Calculated properties

Compound & System & Theory & Remark & Result \\
\hline
amorphous SiO2 with 4.1 OH per nm² & reaction Mo(CO)6 → Mo(CO)5* + CO at a full inhibitor layer of butyltrihydroxysilane (bound by Si(nBu)(OH)3 + H* → SiC4H11O2* + H2O; 2.8 per nm²), less one molecule per cell,, 1.45 nm² cell & optB88-vdW//r2SCAN+rVV10 & not checked against measurements; an unconfirmed saddle; one patch of a glass that a learned potential made; the slab has a lower form & transition-state energy (relative to the separated reactants) 0.28 eV; activation barrier (from the adsorbed state) 1.32 eV; shift of the transition-state energy by the inhibitor (inhibited less uninhibited surface, each at its best site) 0.13 eV \\
amorphous Si3N4 with 4.3 NH2 and 4.3 NH per nm² & reaction Mo(CO)6 → MoC6O6(NH2)* (in which the surface's Si-N bond parts, with what it took from the surface in brackets) at a full inhibitor layer of 1,2,4-triazole (bound by triazole + NH2* → C2H2N3* + NH3; 3.4 per nm²), 1.16 nm² cell & optB88-vdW//r2SCAN+rVV10 & not checked against measurements; its edge-sharing tetrahedra may be unusually reactive; one patch of a glass that a learned potential made; the slab has a lower form & transition-state energy (relative to the separated reactants) 1.21 eV; activation barrier (from the adsorbed state) 2.01 eV; shift of the transition-state energy by the inhibitor (inhibited less uninhibited surface, each at its best site) 0.31 eV; reaction energy (from the separated reactants to the adsorbed products) -0.43 eV \\
clean TiN(100) surface & reaction [C6H4N3]* + Ru(tmm)(CO)3 → [C6H4N3]Ru(tmm)(CO)2* + CO (Ru(tmm)(CO)3 = tricarbonyl(trimethylenemethane)ruthenium) at a full inhibitor layer of benzotriazole (bound by benzotriazole → C6H4N3* + ½ H2; 5.0 per nm²), less one molecule per cell,, surface cell area 1.78 nm² & rev-vdW-DF2//r2SCAN+rVV10 & not checked against measurements; from a constrained structure, not a true saddle & transition-state energy (relative to the separated reactants) 4.94 eV; activation barrier (from the adsorbed state) 5.31 eV \\
clean (110) surface of tungsten & reaction MoCp2H2 → MoH(C5H5)2* + H* (MoCp2H2 = bis(cyclopentadienyl)dihydridomolybdenum) at a full inhibitor layer of aniline (bound by aniline → C6H6N* + ½ H2; 2.0 per nm²), surface cell area 1.48 nm² & r2SCAN+rVV10 & not checked against measurements; a spectator ligand has slipped on or left its metal; from a constrained structure, not a true saddle & transition-state energy (relative to the separated reactants) -0.12 eV; activation barrier (from the adsorbed state) 1.22 eV; shift of the transition-state energy by the inhibitor (inhibited less uninhibited surface, each at its best site) 4.94 eV \\
a-As$_2$Se$_3$ & reaction As-Se + H2O → As-OH + H-Se of one molecule with one As-Se bond, single 2.52 Å bond picked for low TS energy, attacked As 3-fold coordinated by Se, leaving Se 2-fold coordinated by As, bond angle at that Se 87° & r2SCAN+rVV10 & barely checked against measurements; a learned potential made the glass; probably about 0.2 eV too low, to judge by coupled cluster on molecules; includes a lasting rearrangement of the glass & transition-state energy (relative to the free gas and the empty glass) 0.48 eV \\
bare Co(0001) & reaction MoO2Cl2 → MoO2Cl* + Cl* at a full inhibitor layer of acetic acid (bound by AcOH → C2H3O2* + ½ H2; 6.8 per nm²), less one molecule per cell,, 1.47 nm² cell & optB88-vdW//r2SCAN+rVV10 & not checked against measurements; the inhibitors move aside, over an unknown barrier & transition-state energy (relative to the separated reactants) -1.17 eV; activation barrier (from the adsorbed state) 0.21 eV; reaction energy (from the separated reactants to the adsorbed products) -1.42 eV \\
amorphous Si2N2O with 1.7 NH2, 3.4 OH and 3.4 NH per nm² & reaction O-H* + SiHCl3 → O-SiHCl2* + HCl, 1.18 nm² cell & optB88-vdW//r2SCAN+rVV10 & r2SCAN+rVV10 missed its lab check on barriers; its edge-sharing tetrahedra may be unusually reactive; one patch of a glass that a learned potential made; the slab has a lower form & transition-state energy (relative to the separated reactants) -0.27 eV \\
OH-covered wurtzite CoO(0001) (5.7 bridging OH/nm²) as a model for the native oxide on Co & reaction MoCl5 → MoCl4* + Cl* at a full inhibitor layer of acetylacetone (enol) (bound by Hacac + OH* → C5H7O2* + H2O; 2.8 per nm²), less one molecule per cell,, surface cell area 1.40 nm² & optB88-vdW//r2SCAN+rVV10 & not checked against measurements; this method nearly closes the oxide's gap & transition-state energy (relative to the separated reactants) -3.39 eV; shift of the transition-state energy by the inhibitor (inhibited less uninhibited surface, each at its best site) 0.57 eV \\
clean (0001) surface of ruthenium & reaction HfCp(NMe2)3 → Hf(C5H5)(NMe2)2* + NMe2* (HfCp(NMe2)3 = (cyclopentadienyl)tris(dimethylamido)hafnium) at a full inhibitor layer of HCOOH (bound by HCOOH → CHO2* + ½ H2; 7.6 per nm²), surface cell area 1.57 nm² & rev-vdW-DF2//r2SCAN+rVV10 & not checked against measurements; a structure isn't fully relaxed; from a constrained structure, not a true saddle; its electronic state is in doubt; the inhibitors move aside, over an unknown barrier & transition-state energy (relative to the separated reactants) 4.41 eV; activation barrier (from the adsorbed state) 5.32 eV; shift of the transition-state energy by the inhibitor (inhibited less uninhibited surface, each at its best site) 6.19 eV \\
amorphous HfO$_2$ with 6.7 OH per 100 Å² of surface & reaction O-[C4H12NSi]* + Hf(NMe2)4 → O-Hf(NMe2)3* + [C4H12NSi]NMe2 (Hf(NMe2)4 = tetrakis(dimethylamido)hafnium) at a full inhibitor layer of bis(dimethylamino)dimethylsilane (bound by SiMe2(NMe2)2 + H* → SiC4H12N* + C2H7N; 1.7 per nm²), surface cell area 1.19 nm² & r2SCAN+rVV10 & not checked against measurements; a higher saddle may lie on the way; an unconfirmed saddle; one patch of a glass that a learned potential made; other bonds change too & transition-state energy (relative to the separated reactants) 0.84 eV; activation barrier (from the adsorbed state) 1.74 eV \\
amorphous Al$_2$O$_3$ with 7.2 OH per 100 Å² of surface & reaction W(CO)6 → W(CO)5* + CO, surface cell area 1.11 nm² & optB88-vdW//r2SCAN+rVV10 & r2SCAN+rVV10 missed its lab check on barriers; one patch of a glass that a learned potential made; other bonds change too; the slab has a lower form & transition-state energy (relative to the separated reactants) 0.39 eV \\
clean (110) surface of molybdenum & reaction Ru(tmm)(CO)3 → Ru(tmm)(CO)3* (between the inhibitors; Ru(tmm)(CO)3 = tricarbonyl(trimethylenemethane)ruthenium) at a full inhibitor layer of ethanol (bound by EtOH → C2H5O* + ½ H2; 5.9 per nm²), surface cell area 1.54 nm² & rev-vdW-DF2//r2SCAN+rVV10 & not checked against measurements; the inhibitors move aside, over an unknown barrier; the top may be a constrained point on the way into the layer & transition-state energy (relative to the separated reactants) 1.24 eV; activation barrier (from the adsorbed state) 1.60 eV \\
amorphous SiN:H containing 20 at.% hydrogen (modeled as Si$_{44}$N$_{62}$H$_{26}$) & reaction Si-H + H2O → Si-OH + H2 of one molecule with one Si-H bond, cleavage of one 1.49 Å bond chosen for a low-lying transition state, between an attacked Si bonded to 1 H and 3 N and a leaving H bonded to 1 Si & r2SCAN+rVV10 & barely checked against measurements; the glass is a bond-switching model; probably about 0.2 eV too low, to judge by coupled cluster on molecules & transition-state energy (relative to the free gas and the empty glass) 0.61 eV; activation barrier (from the molecule's lowest state beside the bond) 0.49 eV \\
hydrogenated amorphous silicon (a-Si:H) containing 10% hydrogen (H$_{12}$Si$_{108}$ supercell) & reaction Si-Si + H2O → Si-OH + H-Si of one molecule with one Si-Si bond, at one 2.45 Å bond picked for a low transition state, with the attacked Si bonded to 1 H and 3 Si, and the leaving Si to 4 Si at angles of 109°, 119° and 122° to the bond & r2SCAN+rVV10 & barely checked against measurements; a learned potential made the glass; some cells of the glass have a lower form; probably about 0.2 eV too low, to judge by coupled cluster on molecules & transition-state energy (relative to the free gas and the empty glass) 0.61 eV \\
Cu$_2$O(100) with 5.6×10¹⁴ cm⁻² bridging OH (copper native oxide model) & reaction O-H* + MoOCl4 → O-MoOCl3* + HCl, surface cell area 1.43 nm² & rev-vdW-DF2//r2SCAN+rVV10 & r2SCAN+rVV10 missed its lab check on barriers; a spin crossing wasn't calculated & transition-state energy (relative to the separated reactants) -1.45 eV \\
hydrogenated a-SiC containing 42 atom % H (Si$_{40}$C$_{44}$H$_{60}$ supercell) & reaction Si-C + H2 → Si-H + H-C of one molecule with one Si-C bond, at one 2.1 Å bond picked for a low product, with the attacked Si bonded to 4 C, and the leaving C to 4 Si at angles of 98°, 109° and 128° to the bond & rev-vdW-DF2 on r2SCAN+rVV10 geometries & barely checked against measurements; the glass is a bond-switching model; other bonds change too; probably about 0.2 eV too low, to judge by coupled cluster on molecules & transition-state energy (relative to the free gas and the empty glass) 2.03 eV; activation barrier (from the molecule's lowest state beside the bond) 1.09 eV \\